Relaxed structures from a DFT study of an Al vacancy near the interface of pseudomorphic Al0.25Ga0.75N on GaN(0001)

They can include metastable forms and reference structures, such as a clean host or a free molecule. Learned potentials proposed many of the starting structures, and made any amorphous part.

A periodic cell (Al19Ga140N160, charge +3), relaxed in r2SCAN:
319
Lattice="12.7344 0 0 0 11.0283 0 0 0 25.7721" pbc="T T T"
N 0.002 1.837 0.719
N 3.184 1.836 0.675
N 6.366 1.837 0.719
N 9.552 1.834 0.674
N 1.592 4.59 0.721
N 4.776 4.59 0.72
N 7.957 4.59 0.719
N 11.146 4.59 0.72
N 0.002 7.348 0.675
N 3.184 7.35 0.72
N 6.366 7.348 0.673
N 9.552 7.35 0.72
N 1.594 10.106 0.72
N 4.774 10.106 0.718
N 7.961 10.104 0.719
N 11.142 10.105 0.719
Ga 1.598 0.919 1.346
Ga 4.77 0.919 1.345
Ga 7.966 0.919 1.342
Ga 11.139 0.918 1.343
Ga 3.184 3.667 1.348
Ga 9.552 3.667 1.342
Ga 1.587 6.432 1.347
Ga 4.781 6.433 1.345
Ga 7.955 6.433 1.342
Ga 11.149 6.433 1.344
Ga 0.001 9.181 1.344
Ga 6.368 9.181 1.342
Ga 0.002 3.673 1.358
Ga 6.367 3.673 1.356
Ga 3.184 9.187 1.354
Ga 9.553 9.187 1.355
N 1.6 0.922 3.304
N 4.777 0.921 3.303
N 7.967 0.921 3.297
N 11.147 0.92 3.3
N 0.007 3.677 3.312
N 3.188 3.675 3.307
N 6.371 3.678 3.309
N 9.557 3.675 3.299
N 1.594 6.434 3.306
N 4.781 6.434 3.303
N 7.963 6.436 3.298
N 11.15 6.436 3.301
N 0.005 9.19 3.301
N 3.188 9.191 3.306
N 6.372 9.189 3.297
N 9.558 9.192 3.307
Ga 0.005 1.837 3.929
Ga 3.189 1.839 3.936
Ga 6.375 1.837 3.924
Ga 9.558 1.839 3.931
Ga 1.598 4.597 3.935
Ga 4.78 4.597 3.932
Ga 7.968 4.598 3.924
Ga 11.147 4.598 3.929
Ga 0.004 7.356 3.934
Ga 3.188 7.355 3.928
Ga 6.375 7.354 3.928
Ga 9.557 7.354 3.928
Ga 1.596 10.11 3.929
Ga 4.782 10.108 3.927
Ga 7.965 10.111 3.926
Ga 11.15 10.111 3.932
N 0.009 1.842 5.894
N 3.193 1.844 5.906
N 6.381 1.841 5.885
N 9.565 1.843 5.892
N 1.602 4.601 5.909
N 4.783 4.601 5.903
N 7.973 4.601 5.886
N 11.153 4.602 5.893
N 0.008 7.363 5.897
N 3.191 7.362 5.894
N 6.379 7.358 5.888
N 9.562 7.358 5.89
N 1.6 10.115 5.892
N 4.784 10.11 5.889
N 7.97 10.113 5.886
N 11.155 10.115 5.896
Ga 1.596 0.92 6.51
Ga 4.795 0.918 6.502
Ga 7.974 0.921 6.509
Ga 11.153 0.923 6.519
Ga 0.002 3.676 6.51
Ga 3.194 3.681 6.516
Ga 6.386 3.678 6.499
Ga 9.561 3.681 6.51
Ga 1.599 6.448 6.509
Ga 4.786 6.449 6.503
Ga 7.971 6.439 6.509
Ga 11.151 6.441 6.514
Ga 0.011 9.201 6.523
Ga 3.191 9.201 6.518
Ga 6.381 9.197 6.51
Ga 9.561 9.196 6.513
N 1.601 0.924 8.484
N 4.802 0.917 8.467
N 7.979 0.925 8.471
N 11.164 0.93 8.49
N 0.003 3.676 8.491
N 3.198 3.684 8.529
N 6.392 3.682 8.469
N 9.566 3.683 8.476
N 7.974 6.442 8.475
N 11.157 6.445 8.482
N 1.601 6.455 8.484
N 4.788 6.458 8.476
N 0.019 9.209 8.496
N 3.188 9.207 8.491
N 6.385 9.2 8.472
N 9.567 9.2 8.481
Ga 4.828 4.627 9.039
Ga 0.017 1.838 9.116
Ga 3.209 1.8 9.053
Ga 6.392 1.838 9.092
Ga 9.566 1.845 9.096
Ga 1.572 4.625 9.05
Ga 7.983 4.608 9.091
Ga 11.144 4.61 9.097
Ga 0.004 7.374 9.103
Ga 3.196 7.372 9.099
Ga 6.392 7.37 9.093
Ga 9.562 7.364 9.099
Ga 1.604 10.127 9.128
Ga 4.797 10.11 9.103
Ga 7.974 10.119 9.1
Ga 11.153 10.119 9.106
N 6.395 1.847 11.046
N 0.041 1.842 11.111
N 3.227 1.832 11.064
N 9.576 1.847 11.061
N 1.594 4.617 11.085
N 4.812 4.623 11.067
N 7.98 4.608 11.061
N 11.155 4.614 11.069
N 0.016 7.379 11.075
N 3.193 7.368 11.076
N 6.385 7.361 11.06
N 9.563 7.361 11.068
N 4.792 10.111 11.056
N 7.972 10.12 11.065
N 11.16 10.121 11.075
N 1.613 10.168 11.129
Ga 3.21 3.682 11.266
Ga 4.83 0.912 11.744
Ga 7.98 0.925 11.694
Ga 11.154 0.923 11.691
Ga 1.655 0.98 11.743
Ga 6.405 3.666 11.655
Ga 9.564 3.679 11.678
Ga 12.725 3.683 11.671
Ga 7.974 6.443 11.689
Ga 1.601 6.47 11.68
Ga 4.794 6.469 11.669
Ga 11.151 6.455 11.691
Ga 0.015 9.222 11.705
Ga 3.208 9.217 11.695
Ga 6.383 9.203 11.694
Ga 9.561 9.201 11.685
N 4.872 0.866 13.619
N 6.395 3.656 13.617
N 12.704 3.68 13.635
N 9.563 9.194 13.641
N 8.027 0.94 13.659
N 11.125 0.937 13.664
N 9.561 3.634 13.652
N 7.937 6.438 13.663
N 1.565 6.477 13.66
N 4.805 6.464 13.651
N 11.182 6.47 13.664
N 6.39 9.137 13.659
N 0.027 9.207 13.679
N 3.192 9.196 13.656
N 1.706 1.051 13.859
Ga 6.355 1.791 14.248
Ga 4.801 10.139 14.248
Al 9.549 1.834 14.265
Ga 12.632 1.881 14.342
Ga 8.008 4.593 14.278
Ga 11.082 4.63 14.286
Ga 3.193 7.373 14.302
Al 6.408 7.38 14.261
Ga 9.548 7.367 14.281
Al 12.709 7.411 14.271
Ga 1.631 10.085 14.347
Ga 7.965 10.117 14.265
Ga 11.136 10.114 14.293
Ga 1.279 4.77 14.383
Ga 5.094 4.752 14.359
N 2.57 1.975 14.496
N 2.736 1.904 15.761
N 9.533 1.837 16.159
N 6.361 1.864 16.224
N 4.789 4.547 16.206
N 1.516 4.593 16.238
N 7.909 4.559 16.229
N 11.152 4.574 16.235
N 6.354 7.318 16.153
N 12.717 7.339 16.158
N 3.175 7.375 16.244
N 9.536 7.375 16.236
N 4.732 10.058 16.228
N 7.977 10.079 16.232
N 11.094 10.081 16.245
N 12.659 1.872 16.263
N 1.599 10.036 16.274
Ga 3.145 3.698 16.774
Ga 1.447 0.825 16.864
Ga 5.004 0.757 16.914
Ga 7.989 0.9 16.854
Ga 11.076 0.897 16.88
Al 6.376 3.644 16.863
Ga 9.533 3.658 16.865
Al 12.677 3.664 16.886
Ga 7.951 6.417 16.858
Ga 11.126 6.431 16.863
Ga 1.566 6.475 16.886
Ga 4.768 6.451 16.876
Ga 6.386 9.136 16.852
Al 3.176 9.172 16.874
Al 9.534 9.173 16.851
Ga 12.69 9.151 16.878
N 3.167 3.597 18.706
N 6.354 3.662 18.729
N 12.716 3.665 18.745
N 3.174 9.169 18.745
N 9.537 9.177 18.733
N 1.611 0.923 18.77
N 4.729 0.92 18.776
N 7.978 0.925 18.798
N 11.092 0.922 18.815
N 9.537 3.626 18.805
N 1.548 6.437 18.81
N 4.795 6.428 18.801
N 7.915 6.437 18.799
N 11.164 6.441 18.805
N 6.354 9.133 18.796
N 12.718 9.135 18.814
Al 3.164 1.819 19.393
Ga 6.373 1.843 19.437
Al 9.537 1.828 19.431
Ga 12.711 1.833 19.432
Ga 1.572 4.571 19.413
Ga 4.766 4.566 19.409
Ga 7.945 4.584 19.43
Ga 11.127 4.587 19.437
Ga 3.172 7.34 19.441
Al 6.362 7.332 19.425
Ga 9.539 7.349 19.428
Al 12.716 7.337 19.436
Ga 1.584 10.08 19.431
Ga 4.757 10.064 19.441
Ga 7.956 10.089 19.428
Ga 11.117 10.088 19.437
N 3.176 1.827 21.268
N 9.54 1.828 21.305
N 4.792 4.558 21.349
N 6.356 7.339 21.299
N 12.728 7.338 21.308
N 6.356 1.863 21.366
N 12.728 1.863 21.366
N 1.558 4.559 21.352
N 7.915 4.564 21.369
N 11.166 4.565 21.374
N 3.176 7.377 21.374
N 9.542 7.378 21.37
N 1.617 10.081 21.367
N 4.735 10.081 21.37
N 7.982 10.079 21.369
N 11.101 10.078 21.376
Ga 1.593 0.913 21.986
Ga 4.756 0.914 21.986
Ga 7.959 0.909 21.993
Ga 11.126 0.911 21.992
Ga 3.175 3.651 21.986
Al 6.356 3.667 21.984
Ga 9.541 3.657 21.993
Al 12.728 3.665 21.984
Ga 1.577 6.422 21.99
Ga 4.775 6.421 21.987
Ga 7.944 6.426 21.991
Ga 11.14 6.427 21.995
Al 3.174 9.179 21.991
Ga 6.362 9.168 21.992
Al 9.542 9.178 21.991
Ga 12.725 9.171 21.993
N 1.625 0.933 23.929
N 4.734 0.932 23.928
N 7.988 0.932 23.935
N 11.105 0.932 23.935
N 3.179 3.626 23.928
N 9.546 3.629 23.936
N 6.36 3.669 23.866
N 12.733 3.669 23.867
N 1.554 6.442 23.933
N 4.806 6.442 23.93
N 7.92 6.445 23.934
N 11.173 6.446 23.937
N 6.362 9.142 23.934
N 12.732 9.143 23.936
N 3.179 9.182 23.871
N 9.546 9.183 23.873
Ga 6.362 1.836 24.544
Ga 12.732 1.837 24.544
Ga 1.584 4.583 24.547
Ga 4.775 4.584 24.546
Ga 7.95 4.585 24.544
Ga 11.144 4.585 24.545
Ga 3.18 7.347 24.544
Ga 9.547 7.35 24.547
Ga 1.593 10.101 24.546
Ga 4.767 10.1 24.544
Ga 7.959 10.099 24.546
Ga 11.135 10.1 24.545
Al 3.18 1.831 24.554
Al 9.547 1.831 24.553
Al 6.363 7.343 24.552
Al 12.732 7.344 24.553

A periodic cell (Al19Ga140N160, charge +1), relaxed in r2SCAN:
319
Lattice="12.7344 0 0 0 11.0283 0 0 0 25.7721" pbc="T T T"
N 0 1.841 0.711
N 3.183 1.84 0.667
N 6.365 1.841 0.713
N 9.55 1.839 0.666
N 1.59 4.595 0.711
N 4.776 4.596 0.713
N 7.956 4.595 0.714
N 11.145 4.595 0.711
N 0.001 7.354 0.665
N 3.183 7.356 0.711
N 6.365 7.354 0.669
N 9.55 7.355 0.714
N 1.593 10.11 0.711
N 4.771 10.11 0.712
N 7.959 10.11 0.713
N 11.141 10.11 0.711
Ga 1.596 0.923 1.34
Ga 4.768 0.923 1.341
Ga 7.962 0.923 1.339
Ga 11.136 0.923 1.338
Ga 3.182 3.671 1.34
Ga 9.55 3.671 1.339
Ga 1.586 6.437 1.339
Ga 4.778 6.437 1.341
Ga 7.951 6.437 1.34
Ga 11.147 6.437 1.338
Ga -0.001 9.185 1.338
Ga 6.364 9.186 1.341
Ga 9.549 9.192 1.35
Ga 0 3.677 1.35
Ga 6.365 3.677 1.353
Ga 3.182 9.191 1.352
N 1.585 0.916 3.299
N 4.763 0.917 3.3
N 7.949 0.918 3.299
N 11.131 0.917 3.297
N 3.175 3.67 3.3
N 6.357 3.673 3.308
N 9.541 3.671 3.298
N 12.727 3.673 3.305
N 1.583 6.429 3.299
N 4.768 6.43 3.302
N 7.946 6.431 3.299
N 11.136 6.43 3.297
N 3.175 9.186 3.307
N 6.356 9.185 3.3
N 9.54 9.188 3.304
N 12.726 9.184 3.297
Ga 3.174 1.834 3.94
Ga 6.355 1.834 3.939
Ga 9.539 1.834 3.937
Ga 12.724 1.834 3.933
Ga 1.585 4.591 3.937
Ga 4.764 4.591 3.94
Ga 7.949 4.592 3.936
Ga 11.134 4.591 3.933
Ga 3.175 7.347 3.94
Ga 6.356 7.349 3.941
Ga 9.541 7.347 3.931
Ga 12.727 7.347 3.937
Ga 1.582 10.105 3.935
Ga 4.766 10.107 3.939
Ga 7.946 10.107 3.935
Ga 11.133 10.105 3.931
N 3.165 1.83 5.9
N 6.344 1.831 5.902
N 9.529 1.829 5.896
N 12.716 1.83 5.894
N 1.581 4.584 5.9
N 4.757 4.586 5.904
N 7.94 4.588 5.897
N 11.129 4.585 5.894
N 3.169 7.344 5.903
N 6.348 7.347 5.902
N 9.534 7.343 5.891
N 12.722 7.34 5.896
N 1.576 10.099 5.896
N 4.756 10.106 5.902
N 7.937 10.103 5.897
N 11.126 10.1 5.891
Ga 1.571 0.909 6.524
Ga 4.753 0.914 6.54
Ga 7.934 0.913 6.531
Ga 11.122 0.91 6.522
Ga 3.168 3.663 6.54
Ga 6.349 3.668 6.538
Ga 9.534 3.669 6.524
Ga 12.721 3.667 6.531
Ga 1.578 6.42 6.533
Ga 4.759 6.422 6.538
Ga 7.941 6.427 6.527
Ga 11.126 6.423 6.523
Ga 3.167 9.183 6.535
Ga 6.345 9.185 6.535
Ga 9.53 9.182 6.522
Ga 12.716 9.179 6.523
N 1.559 0.901 8.485
N 4.736 0.917 8.509
N 7.919 0.913 8.495
N 11.111 0.906 8.483
N 3.164 3.648 8.509
N 6.342 3.665 8.508
N 9.529 3.667 8.483
N 12.722 3.662 8.499
N 1.577 6.41 8.497
N 4.753 6.413 8.503
N 7.934 6.427 8.487
N 11.121 6.418 8.482
N 3.162 9.182 8.504
N 6.332 9.186 8.5
N 9.519 9.179 8.483
N 12.709 9.171 8.483
Ga 3.131 1.811 9.143
Ga 6.329 1.827 9.142
Ga 9.518 1.829 9.11
Ga 12.705 1.816 9.114
Ga 1.584 4.573 9.139
Ga 4.747 4.577 9.144
Ga 7.941 4.59 9.118
Ga 11.123 4.582 9.114
Ga 3.163 7.34 9.126
Ga 6.343 7.345 9.124
Ga 9.531 7.339 9.114
Ga 12.715 7.33 9.112
Ga 1.558 10.096 9.116
Ga 4.748 10.114 9.142
Ga 7.93 10.101 9.12
Ga 11.114 10.093 9.107
N 3.076 1.782 11.134
N 6.301 1.828 11.12
N 9.502 1.828 11.066
N 12.685 1.807 11.077
N 1.607 4.553 11.119
N 4.733 4.564 11.123
N 7.945 4.595 11.077
N 11.13 4.574 11.075
N 3.164 7.342 11.089
N 9.535 7.335 11.073
N 12.722 7.312 11.069
N 6.337 7.353 11.085
N 1.542 10.081 11.079
N 4.738 10.143 11.123
N 7.921 10.104 11.081
N 11.11 10.086 11.063
Ga 7.916 0.913 11.717
Ga 11.082 0.893 11.694
Ga 12.72 3.648 11.692
Ga 6.362 3.68 11.715
Ga 9.534 3.664 11.707
Ga 1.582 6.403 11.717
Ga 4.753 6.422 11.721
Ga 7.938 6.435 11.712
Ga 11.125 6.41 11.709
Ga 12.687 9.146 11.696
Ga 3.149 9.185 11.697
Ga 6.329 9.198 11.721
Ga 9.515 9.175 11.694
Ga 1.483 0.856 11.801
Ga 4.685 0.956 11.768
Ga 3.173 3.589 11.768
N 11.062 0.903 13.65
N 0.043 3.59 13.638
N 3.123 9.245 13.644
N 9.51 9.18 13.642
N 7.948 0.949 13.679
N 9.563 3.636 13.667
N 6.418 3.72 13.657
N 1.586 6.372 13.681
N 11.176 6.413 13.669
N 4.786 6.455 13.682
N 7.914 6.481 13.672
N 12.691 9.1 13.652
N 6.293 9.22 13.685
N 4.607 1.174 13.822
N 3.324 3.421 13.819
Ga 0.025 1.711 14.199
Ga 1.492 10.18 14.202
Al 9.538 1.837 14.272
Ga 6.389 1.919 14.331
Ga 1.616 4.495 14.312
Ga 4.852 4.606 14.33
Ga 8 4.631 14.295
Ga 11.17 4.553 14.282
Al 0.006 7.306 14.27
Ga 9.555 7.346 14.286
Ga 3.163 7.368 14.29
Al 6.349 7.388 14.277
Ga 7.932 10.12 14.294
Ga 11.108 10.079 14.269
Ga 4.686 10.175 14.316
N 3.36 1.948 14.35
N 3.316 1.92 15.91
N 9.583 1.849 16.161
N 0.045 1.868 16.165
N 1.596 4.575 16.24
N 7.968 4.603 16.246
N 11.208 4.576 16.231
N 0.023 7.355 16.157
N 3.196 7.412 16.236
N 6.385 7.383 16.165
N 9.573 7.396 16.237
N 1.635 10.128 16.167
N 4.751 10.126 16.244
N 8.003 10.107 16.243
N 11.122 10.093 16.223
N 6.428 1.915 16.265
N 4.867 4.623 16.263
Ga 1.649 0.951 16.736
Ga 11.17 0.923 16.821
Ga 4.839 0.956 16.806
Al 0.029 3.669 16.818
Ga 3.245 3.72 16.805
Ga 9.583 3.679 16.849
Ga 1.603 6.448 16.843
Ga 11.168 6.44 16.842
Ga 0.013 9.197 16.819
Al 3.186 9.217 16.821
Ga 6.383 9.206 16.85
Al 9.565 9.197 16.841
Ga 8.01 0.934 16.86
Al 6.419 3.712 16.871
Ga 4.804 6.481 16.858
Ga 7.973 6.461 16.852
N 1.677 0.968 18.709
N 0.024 3.679 18.705
N 6.397 3.698 18.747
N 3.195 9.208 18.707
N 9.569 9.202 18.728
N 11.142 0.95 18.776
N 4.76 0.966 18.755
N 8.018 0.95 18.806
N 3.214 3.642 18.753
N 9.575 3.65 18.8
N 1.579 6.459 18.79
N 4.824 6.474 18.804
N 7.942 6.471 18.804
N 11.196 6.462 18.794
N 0.025 9.168 18.774
N 6.38 9.171 18.799
Al 9.581 1.85 19.405
Ga 0.036 1.852 19.378
Al 3.211 1.855 19.387
Ga 6.392 1.862 19.404
Ga 1.608 4.596 19.387
Ga 4.804 4.609 19.404
Ga 7.983 4.611 19.419
Ga 11.175 4.6 19.403
Al 0.02 7.365 19.396
Ga 3.196 7.378 19.404
Al 6.384 7.371 19.413
Ga 9.572 7.371 19.41
Ga 1.618 10.133 19.377
Ga 4.78 10.126 19.391
Ga 7.984 10.117 19.413
Ga 11.158 10.117 19.397
N 3.199 1.849 21.272
N 9.571 1.847 21.29
N 0.024 1.881 21.336
N 1.577 4.582 21.343
N 0.016 7.364 21.283
N 6.38 7.364 21.297
N 1.638 10.11 21.335
N 4.753 10.106 21.346
N 6.38 1.885 21.357
N 4.819 4.587 21.356
N 7.944 4.587 21.369
N 11.195 4.584 21.357
N 3.195 7.404 21.356
N 9.566 7.399 21.363
N 8.005 10.099 21.364
N 11.125 10.099 21.352
Ga 1.615 0.934 21.964
Ga 4.781 0.934 21.968
Ga 7.982 0.933 21.969
Ga 11.156 0.931 21.963
Al 0.018 3.681 21.96
Ga 3.197 3.677 21.967
Al 6.38 3.686 21.969
Ga 9.569 3.677 21.972
Ga 1.598 6.445 21.963
Ga 4.792 6.449 21.97
Ga 7.966 6.449 21.976
Ga 11.166 6.446 21.968
Ga 0.016 9.195 21.961
Al 3.193 9.205 21.961
Ga 6.377 9.196 21.97
Al 9.566 9.199 21.971
N 1.635 0.945 23.918
N 4.746 0.946 23.921
N 8.001 0.946 23.924
N 11.118 0.945 23.919
N 3.191 3.64 23.921
N 9.559 3.642 23.926
N 0.009 3.679 23.853
N 6.373 3.682 23.861
N 1.564 6.457 23.918
N 4.815 6.459 23.924
N 7.931 6.46 23.929
N 11.185 6.458 23.923
N 0.009 9.156 23.917
N 3.189 9.198 23.854
N 6.371 9.158 23.924
N 9.559 9.197 23.862
Ga 0.008 1.848 24.53
Al 3.19 1.843 24.54
Ga 6.373 1.849 24.532
Al 9.559 1.843 24.539
Ga 1.595 4.597 24.529
Ga 4.785 4.598 24.532
Ga 7.962 4.598 24.532
Ga 11.156 4.597 24.529
Al 0.007 7.357 24.536
Ga 3.188 7.363 24.528
Al 6.372 7.359 24.541
Ga 9.558 7.362 24.532
Ga 1.602 10.113 24.53
Ga 4.775 10.113 24.531
Ga 7.968 10.113 24.531
Ga 11.147 10.113 24.529

A periodic cell (Al19Ga140N160, charge +1, net moment 2 μB), relaxed in r2SCAN:
319
Lattice="12.7344 0 0 0 11.0283 0 0 0 25.7721" pbc="T T T"
N -0.001 1.839 0.716
N 3.182 1.838 0.671
N 6.365 1.839 0.716
N 9.549 1.837 0.671
N 1.589 4.593 0.716
N 4.775 4.593 0.716
N 7.956 4.594 0.716
N 11.143 4.594 0.716
N 3.182 7.354 0.717
N 6.366 7.352 0.671
N 9.549 7.354 0.716
N 12.733 7.352 0.671
N 1.592 10.108 0.716
N 4.772 10.108 0.716
N 7.959 10.108 0.716
N 11.139 10.108 0.716
Ga 1.596 0.922 1.34
Ga 4.769 0.922 1.34
Ga 7.963 0.921 1.34
Ga 11.136 0.921 1.34
Ga 3.182 3.669 1.34
Ga 9.549 3.67 1.34
Ga 1.585 6.435 1.34
Ga 4.779 6.436 1.34
Ga 7.953 6.436 1.34
Ga 11.146 6.436 1.34
Ga 6.366 9.184 1.34
Ga 12.733 9.184 1.34
Ga 6.366 3.676 1.352
Ga 12.733 3.676 1.352
Ga 3.182 9.19 1.352
Ga 9.549 9.19 1.352
N 1.592 0.92 3.296
N 4.772 0.92 3.296
N 7.959 0.92 3.295
N 11.139 0.92 3.295
N 3.182 3.673 3.296
N 6.366 3.676 3.303
N 9.549 3.674 3.294
N 12.733 3.676 3.303
N 1.588 6.434 3.295
N 4.776 6.434 3.295
N 7.956 6.434 3.295
N 11.143 6.434 3.295
N 3.182 9.19 3.303
N 6.366 9.188 3.295
N 9.549 9.19 3.302
N 12.733 9.188 3.296
Ga 3.182 1.838 3.933
Ga 6.366 1.836 3.929
Ga 9.55 1.838 3.932
Ga 12.733 1.836 3.929
Ga 1.591 4.595 3.929
Ga 4.773 4.595 3.929
Ga 7.959 4.596 3.928
Ga 11.14 4.596 3.928
Ga 3.182 7.35 3.927
Ga 6.367 7.352 3.932
Ga 9.55 7.351 3.929
Ga 12.732 7.352 3.932
Ga 1.589 10.109 3.929
Ga 4.775 10.109 3.929
Ga 7.957 10.109 3.928
Ga 11.142 10.109 3.928
N -0.001 1.837 5.887
N 3.183 1.838 5.89
N 6.367 1.837 5.887
N 9.55 1.839 5.887
N 1.591 4.595 5.887
N 4.774 4.595 5.887
N 7.96 4.596 5.885
N 11.14 4.596 5.885
N 3.183 7.351 5.884
N 6.367 7.352 5.887
N 9.55 7.352 5.886
N 12.732 7.352 5.887
N 1.59 10.109 5.887
N 4.775 10.109 5.887
N 7.959 10.109 5.885
N 11.141 10.109 5.886
Ga 1.59 0.918 6.516
Ga 4.776 0.918 6.516
Ga 7.959 0.918 6.515
Ga 11.14 0.918 6.516
Ga 3.183 3.677 6.516
Ga 6.368 3.677 6.512
Ga 9.55 3.677 6.517
Ga 12.731 3.677 6.513
Ga 1.59 6.434 6.515
Ga 4.774 6.434 6.515
Ga 7.959 6.433 6.518
Ga 11.14 6.433 6.518
Ga 3.182 9.188 6.513
Ga 6.368 9.189 6.515
Ga 9.55 9.19 6.518
Ga 12.731 9.19 6.516
N 1.591 0.918 8.48
N 4.775 0.918 8.479
N 7.96 0.917 8.473
N 11.14 0.918 8.474
N 3.182 3.677 8.479
N 6.37 3.678 8.472
N 9.55 3.676 8.476
N 12.73 3.678 8.472
N 1.59 6.436 8.473
N 4.775 6.436 8.473
N 7.959 6.433 8.476
N 11.14 6.433 8.476
N 3.182 9.186 8.473
N 6.369 9.189 8.473
N 9.55 9.19 8.479
N 12.731 9.19 8.474
Ga 3.184 1.838 9.091
Ga 6.373 1.84 9.095
Ga 9.55 1.839 9.104
Ga 12.727 1.84 9.097
Ga 1.585 4.599 9.095
Ga 4.78 4.599 9.095
Ga 7.961 4.597 9.107
Ga 11.138 4.597 9.107
Ga 3.183 7.348 9.106
Ga 6.369 7.351 9.104
Ga 9.55 7.352 9.108
Ga 12.731 7.352 9.104
Ga 1.589 10.102 9.097
Ga 4.777 10.101 9.095
Ga 7.958 10.11 9.107
Ga 11.142 10.11 9.108
N 3.184 1.838 11.079
N 6.373 1.841 11.055
N 9.551 1.84 11.061
N 12.729 1.841 11.057
N 1.584 4.599 11.055
N 4.781 4.599 11.055
N 7.962 4.597 11.069
N 11.138 4.597 11.069
N 3.183 7.345 11.07
N 6.369 7.351 11.061
N 9.55 7.351 11.069
N 12.731 7.352 11.062
N 1.591 10.102 11.057
N 4.775 10.099 11.055
N 7.955 10.112 11.069
N 11.145 10.112 11.069
Ga 1.588 0.917 11.656
Ga 4.781 0.914 11.653
Ga 7.963 0.92 11.698
Ga 11.138 0.921 11.699
Ga 3.182 3.682 11.653
Ga 6.37 3.677 11.686
Ga 9.55 3.675 11.702
Ga 12.73 3.678 11.687
Ga 1.585 6.435 11.698
Ga 4.78 6.435 11.698
Ga 7.959 6.434 11.702
Ga 11.14 6.435 11.702
Ga 3.183 9.186 11.687
Ga 6.369 9.185 11.698
Ga 9.55 9.191 11.693
Ga 12.731 9.187 11.699
N 1.376 0.794 13.583
N 5 0.785 13.577
N 6.375 3.68 13.643
N 12.723 3.681 13.644
N 3.18 3.94 13.577
N 3.183 9.18 13.644
N 9.55 9.19 13.644
N 8.005 0.935 13.664
N 11.097 0.936 13.665
N 9.549 3.64 13.667
N 7.933 6.449 13.666
N 1.548 6.468 13.665
N 4.815 6.466 13.665
N 11.167 6.45 13.667
N 6.381 9.141 13.664
N 12.72 9.145 13.665
Al 9.55 1.845 14.276
Ga 6.417 1.869 14.311
Ga 12.683 1.871 14.312
Ga 1.533 4.625 14.311
Ga 4.829 4.622 14.311
Ga 7.971 4.602 14.289
Ga 11.128 4.603 14.289
Ga 3.182 7.339 14.288
Al 6.383 7.348 14.276
Ga 9.55 7.355 14.287
Al 12.717 7.35 14.276
Ga 1.591 10.046 14.311
Ga 4.776 10.044 14.31
Ga 7.964 10.109 14.286
Ga 11.136 10.11 14.287
N 9.549 1.841 16.168
N 6.375 1.877 16.25
N 7.927 4.576 16.244
N 11.171 4.577 16.244
N 6.37 7.35 16.168
N 3.182 7.386 16.244
N 9.549 7.388 16.243
N 12.728 7.351 16.168
N 4.745 10.078 16.25
N 7.989 10.092 16.242
N 11.109 10.092 16.243
N 12.723 1.878 16.251
N 1.549 4.584 16.25
N 4.813 4.583 16.25
N 1.619 10.078 16.251
N 3.179 1.835 16.444
Al 9.549 9.188 16.849
Ga 1.545 0.892 16.866
Ga 4.817 0.892 16.862
Ga 7.975 0.918 16.86
Ga 11.122 0.918 16.86
Ga 3.181 3.725 16.863
Al 6.372 3.679 16.863
Ga 9.549 3.67 16.858
Al 12.725 3.679 16.863
Ga 1.578 6.449 16.861
Ga 4.785 6.448 16.861
Ga 7.956 6.435 16.857
Ga 11.142 6.435 16.857
Al 3.182 9.184 16.862
Ga 6.379 9.174 16.86
Ga 12.719 9.174 16.86
N 6.366 3.676 18.745
N 12.731 3.676 18.745
N 3.181 9.188 18.745
N 9.549 9.19 18.737
N 1.612 0.931 18.819
N 4.749 0.931 18.816
N 7.992 0.937 18.809
N 11.105 0.937 18.809
N 3.181 3.648 18.816
N 9.549 3.637 18.809
N 1.555 6.454 18.81
N 4.808 6.454 18.809
N 7.925 6.451 18.808
N 11.173 6.451 18.808
N 6.367 9.15 18.809
N 12.73 9.15 18.809
Al 3.181 1.837 19.408
Ga 6.373 1.847 19.426
Al 9.549 1.839 19.42
Ga 12.724 1.847 19.428
Ga 1.577 4.596 19.427
Ga 4.786 4.596 19.426
Ga 7.954 4.593 19.423
Ga 11.143 4.593 19.423
Ga 3.182 7.356 19.425
Al 6.369 7.351 19.42
Ga 9.549 7.359 19.419
Al 12.729 7.351 19.42
Ga 1.593 10.096 19.427
Ga 4.77 10.096 19.426
Ga 7.965 10.104 19.421
Ga 11.132 10.104 19.422
N 3.182 1.837 21.295
N 9.549 1.838 21.304
N 6.366 7.351 21.303
N 12.732 7.351 21.304
N 6.366 1.875 21.375
N 12.731 1.875 21.376
N 1.556 4.576 21.375
N 4.807 4.576 21.375
N 7.925 4.576 21.373
N 11.173 4.576 21.374
N 3.182 7.389 21.374
N 9.549 7.39 21.372
N 1.622 10.088 21.375
N 4.741 10.088 21.375
N 7.99 10.09 21.372
N 11.107 10.089 21.373
Ga 1.597 0.923 21.981
Ga 4.766 0.923 21.981
Ga 7.965 0.921 21.983
Ga 11.133 0.921 21.984
Ga 3.182 3.666 21.981
Al 6.367 3.676 21.983
Ga 9.549 3.668 21.983
Al 12.731 3.676 21.984
Ga 1.583 6.437 21.984
Ga 4.781 6.437 21.984
Ga 7.951 6.437 21.982
Ga 11.146 6.437 21.982
Al 3.182 9.188 21.984
Ga 6.367 9.181 21.983
Al 9.549 9.189 21.982
Ga 12.73 9.181 21.983
N 1.625 0.939 23.932
N 4.738 0.939 23.932
N 7.992 0.938 23.934
N 11.106 0.938 23.934
N 3.182 3.635 23.932
N 9.549 3.635 23.934
N 6.365 3.675 23.871
N 12.732 3.676 23.871
N 1.555 6.452 23.935
N 4.809 6.453 23.934
N 7.923 6.453 23.933
N 11.176 6.453 23.934
N 6.365 9.149 23.934
N 12.732 9.149 23.934
N 3.182 9.19 23.872
N 9.549 9.19 23.87
Al 3.182 1.837 24.547
Ga 6.365 1.842 24.538
Al 9.549 1.838 24.547
Ga 12.733 1.842 24.538
Ga 1.586 4.592 24.539
Ga 4.777 4.592 24.538
Ga 7.954 4.592 24.539
Ga 11.145 4.593 24.539
Ga 3.182 7.356 24.54
Al 6.366 7.352 24.547
Ga 9.549 7.356 24.538
Al 12.732 7.352 24.547
Ga 1.594 10.107 24.538
Ga 4.77 10.107 24.538
Ga 7.962 10.106 24.539
Ga 11.137 10.106 24.539
